First-principles data

Mg at the Σ27 (115)[1-10] symmetric tilt grain boundary in fcc Cu, 1.0 solute atoms per nm²
functional: r²SCAN
remark: this method missed its lab check; may depend on the cell's size
segregation energy from its most stable site in bulk Cu (negative if bound) (most stable site): -0.51 eV